Computed values

formula	system	theory	result
Si(100)-2×1 slab with one OH on every dimer atom on one side of the row and one H on every dimer atom on the other	reaction O-H* + AlCl3 → O-AlCl2* + HCl (first ligand exchange), 1.18 nm² surface cell	r2SCAN+rVV10	Al–O interatomic distance for the new bond in the product structure 1.72 angstrom
hydroxylated α-Al2O3(0001), with 15.3 bridging OH per nm²	reaction O-H* + AlMe2Cl → O-AlMeCl* + CH4 (first ligand exchange), 1.37 nm² cell	r2SCAN+rVV10	interatomic distance of the newly created Al-O bond in the reaction product 1.74 angstrom